First-principles data

formula; space group; case; functional; remark; result
GaBi₂(100) surface; No. 139; 9.3 Å film; HSE12s; doubtful: it includes the strain energy of another functional's geometry; surface energy per unit area 0.38 J/m²
Zn₃S₂Se; No. 119; Cd_Zn (next to 4 S), 1 in 15; N12-SX; -; "calculated max. energy gap near EF 2.971 eV; calculated HOMO-LUMO gap 2.971 eV"